α-CuInSe2(1 1 0) slab, 8.2 Å film by DFT (PBEsol) => mean nearest-neighbour distance 2.403 angstrom, slab thickness d between the centres of the outermost atoms 6.647 angstrom, minimum atomic pair distance r_min 2.307 angstrom
Sn2S3Se, sheet by DFT (r2SCAN) => E_vac − E_CBM 5.22 eV
PtGe2(0 1 0) slab [Pnnm, No. 58], 15.5 Å film by DFT (LDA) => DOS near EF (about ±0.2 eV) 0.454 states/eV per atom
Mo3SSe5 [Cm, No. 8] by PBE+D3(BJ) => direction-averaged hole mass mh (harmonic mean) 0.864 mₑ
GeSi13 [Cm, No. 8], neutral Ge-on-Si antisite defect (Ge_{Si}) (site 4 of 13), 42-atom cell, Si-rich by PET-MAD-S 1.6 (machine-learned potential) => defect formation energy -0.01 eV
ordered PbSe0.6Te0.4(1 0 0) slab [C2/m, No. 12], 6.4 Å film by DFT (PBEsol) => mean nearest-neighbour distance 2.836 angstrom, slab thickness d between the centres of the outermost atoms 4.684 angstrom, minimum atomic pair distance r_min 2.695 angstrom
ordered AgAl0.25In0.75 [P-6m2, No. 187] by PET-OMAD-S (machine-learned potential) => E_f 0.00 eV per atom
YSc2AlN4 [C2/m, No. 12], Zr substitutional on Sc (Zr_{Sc}), under +1% of biaxial strain in the (100) plane ({0001} on the underlying hexagonal axes), 25% Zr by PW91 => calculated largest spacing between adjacent energy levels near the Fermi level 0.398 eV, calculated highest occupied to lowest unoccupied eigenvalue gap 0.000 eV
AlP [I-4m2, No. 119], Pb substitutional on Al (Pb_{Al}), under -0.8% of biaxial strain in the (001) plane, 6.25% Pb by DFT (r2SCAN) => calculated largest spacing between adjacent energy levels near the Fermi level 1.154 eV, calculated highest occupied to lowest unoccupied eigenvalue gap 0.000 eV; vs observed: undoped AlP (F-43m): band gap = 2.45 eV (300 K)
VCoSi [Pnma], (100) surface, 8.9 Å film by DFT (PBE) => surface formation energy 3.10 J/m^2
Hf2Ta3C5(1 1 0) slab [I4/mmm, No. 139], 4.5 Å film by r2SCAN+rVV10 (remark: doubtful: it includes the strain energy of another functional's geometry) => surface formation energy 2.21 J/m^2
Ta2NbSi6 [C222] by DFT (PBEsol) => DOS near EF (about ±0.4 eV) 0.315 states/eV per atom
Cd3ZnTe2Se2 [Cmm2, No. 35] by GLLB-SC => direction-averaged hole mass mh (harmonic mean) 0.228 mₑ
nickeline (NiAs) [P63/mmc], (10-10) surface, 12.6 Å film by DFT (LDA) (remark: doubtful: it includes the strain energy of another functional's geometry) => surface formation energy 1.10 J/m^2
alpha′-Ag3In(1 1 1) slab, 4.8 Å film by DFT (PBEsol) => surface formation energy 0.79 J/m^2
ordered Si0.5Ge0.5 [R-3m, No. 166] by DFT (PBE) => volume per atom 22.1 Å3/atom
Y2Te2S, neutral S-on-Te antisite defect (S_{Te}) in a sheet, 35-atom cell by rSCAN => E_vac − E_CBM 5.05 eV
Fe3Pt2Ni3 [P-4m2], Ga substituting for Fe (next to 4 Fe, 4 Ni and 4 Pt), 16.7% Ga by DFT (PBEsol) => DOS near EF (about ±0.4 eV) 0.910 states/eV per atom, electron spin polarization in an energy window around EF -49.06 %, net spin magnetic moment per cell 19.45 Bohr magnetons, highest spin moment of any atom 2.874 Bohr magnetons
Nb3Co8(1 0 0) slab [C2/m, No. 12], 4.0 Å film by DFT (PBE) => work function φ 4.25 eV
CuAl2-type Ta2Ni(1 0 1) slab, 5.6 Å film by DFT (PBE) (remark: doubtful: it includes the strain energy of another functional's geometry) => surface formation energy 2.99 J/m^2
SnGeSe2 [P21/m], sheet, 1 layer by SCAN => IP 4.91 eV
BVS4 [I-4], (100) surface, 12.6 Å film by DFT (r2SCAN) => work function φ 5.40 eV
W3GeSi5 [C2, No. 5] by MACE-MPA-0 (machine-learned potential) => E_f -0.21 eV per atom
La2Zn6Ge3 [P-62m] by PET-OMat-S (machine-learned potential) => E_f -0.45 eV per atom